Calculations on the gas-phase dissociative ionization e⁻ + GeF4(PMe3) → GeF3(PMe3)⁺ (as loosely held pieces) + F + 2 e⁻ with r2SCAN-D4//ωB97X-D3(BJ) (remark: not checked against measurements) yield a thermochemical threshold energy at 0 K of 10.58 eV.

Calculations on an O atom (bonded to 2 Ga and 1 Zn; 2.89 Å from the defect) at interstitial H (charge -1; as H on metal; nearest metals Ga at 1.5 Å, Ga at 2.5 Å, Ga at 2.6 Å, Zn at 3.2 Å and Ga at 3.4 Å) in low-density amorphous structure of InGaZnO4 at 5.53 grams per cubic centimetre with HSE06 on r2SCAN geometries (remark: such values missed their lab check; a learned potential made the glass; usually not the lowest form at this charge; includes a lasting rearrangement of the glass) yield a quadrupole coupling C_Q of ¹⁷O of 6.34 MHz.